DFT-r2SCAN predicts that AgFeSb (space group P4/nmm) has a magnetic moment of 0.90 μB/atom.
DFT (LDA) predicts that GeVTe3 (space group R-3) has a magnetic moment of 0.40 μB/atom.